Simulation summary

r²SCAN+rVV10 gives the reaction Si3H8 → SiH2(SiH3)* + SiH3* on clean Si(100)-p(2×2) with buckled dimers (1.18 nm² cell) (remark: not checked against measurements) a reaction energy from the separated reactants to the adsorbed products of -2.82 eV.
rev-vdW-DF2 predicts that Rh(C₂H₄)F₅(ads) → RhF₅(ads) + C₂H₄(ads) on Rh(111) (remark: this method puts whole depositions too far uphill) has a ΔE_rxn (species adsorbed separately) of -0.47 eV.
optB88-vdW//r²SCAN+rVV10 predicts that the reaction Hf(NMe2)4 → Hf(NMe2)3* + NMe2* (Hf(NMe2)4 = tetrakis(dimethylamido)hafnium) at a full inhibitor layer of ethanol (bound by EtOH → C2H5O* + ½ H2; 5.9 per nm²), less one molecule per cell, on bare Mo(110) slab (1.54 nm² cell) (remark: not checked against measurements; a product has no bond to the surface, and might desorb; the inhibitors move aside, over an unknown barrier; the reference layer relaxed to a lower form) has a reaction energy from the separated reactants to the adsorbed products of 1.19 eV.
r²SCAN+rVV10 gives the reaction Ru(C6H6)(chd) → Ru(C6H6)* + chd (Ru(C6H6)(chd) = (benzene)(1,3-cyclohexadiene)ruthenium) at a full inhibitor layer of (dimethylamino)trimethylsilane (bound by SiMe3(NMe2) + H* → SiC3H9* + C2H7N; 2.8 per nm²), less one molecule per cell, on amorphous SiO2 with 4.1 OH per nm² (1.45 nm² cell) (remark: not checked against measurements; one patch of a glass that a learned potential made; the slab has a lower form) a ΔE_r for non-interacting reactants going to non-interacting products of 3.19 eV.
r²SCAN+rVV10//rev-vdW-DF2 predicts that the reaction Ru(CH2CHCH2)(CH2CHCH)(cod)* → Ru(CH2CHCH2)(cod)* + CH2CHCH* on Ru(0001) (cod: 1,5-cyclooctadiene) (remark: this method puts whole depositions too far uphill) has a ΔE_rxn (species adsorbed separately) of -0.21 eV.
optB88-vdW//rev-vdW-DF2 predicts that the reaction Ir(acac)3* → Ir(CH3C(O)CC(CH3)O)(acac)2* + H* on Ir(111) precovered with 23.6 B per nm² (1.61 nm² cell, acac: acetylacetonate) (remark: this method puts whole depositions too far uphill; the surface itself rearranges; the layer rearranges into a higher form than its reference, and a lower one may exist; the search may have missed a lower arrangement of the layer) has a ΔE_rxn (species adsorbed separately) of -3.14 eV.
rev-vdW-DF2//r²SCAN+rVV10 predicts that the reaction WF6 → WF5* + F* at a full inhibitor layer of acetylacetone (enol) (bound by Hacac → C5H7O2* + ½ H2; 3.4 per nm²), less one molecule per cell, on clean (100) surface of TiN (1.78 nm² cell) (remark: not checked against measurements) has a reaction energy from the separated reactants to the adsorbed products of -2.93 eV.
RPBE//r²SCAN+rVV10 predicts that the reaction C6H6 → C6H5* + H* (by C-H scission) on bare W(110) slab (1.13 nm² cell) (remark: not checked against measurements) has a reaction energy from the separated reactants to the adsorbed products of -1.00 eV.
HSE06-D3(BJ)//r²SCAN+rVV10 gives the ligand transfer F* + NbCl5 → Cl* + NbFCl4, which hands Cl to a top Al atom (originally bonded to 3 O and 3 F) on α-Al₂O₃(0001) slab with a fluorinated surface holding 15.3 F per nm² (1.37 nm² cell) (remark: not checked against measurements; a surface atom is also pulled from its site; the product has a lower form) an energy change of reaction, separated reactants to products after desorption of 2.56 eV.
rev-vdW-DF2//r²SCAN+rVV10 gives the etch step (*N)3Si(NH2) + HF(g) → (*N)3SiF + NH3(g) (HF replacing NH2) on amorphous Si₃N₄ with NH₂ and NH surface densities of 4.3 and 4.3 nm⁻² (at the Si that starts bonded to N at 1.73, N at 1.73, N at 1.79 and N at 1.79 Å, whose 1.73 Å bond breaks, 1.16 nm² cell) (remark: not checked against measurements; its edge-sharing tetrahedra may be unusually reactive; one patch of a glass that a learned potential made; one site of one small amorphous model; the surface is metastable, as it has a lower form) a ΣE(isolated products) − ΣE(isolated reactants) of -1.00 eV, a final-state energy relative to the separated reactants (products still adsorbed) of -1.47 eV and a desorption energy of the gas-phase product of 0.47 eV.